Simulation summary

When the silicon-calcium pair (SiY–CaY) in cubic yttrium oxide (charge -1, spin 1/2, on the Y site with 6 O at a mean 2.28 Å and the Y site with 6 O at a mean 2.28 Å, about C1 symmetry, nucleus: Y with 6 O at 2.20 to 2.66 Å, with the most spin) is calculated with DD-PBE0 on HSE06 geometries (remark: hardly checked against measurements for such a metal; this charge is never the stable one; the orbital term is left out, and may be large; the isotropic part lacks core polarization), the A_iso(⁸⁹Y) is -77.8 MHz and the anisotropic ⁸⁹Y hyperfine parameter b (A∥ = a + 2b) is -4.25 MHz.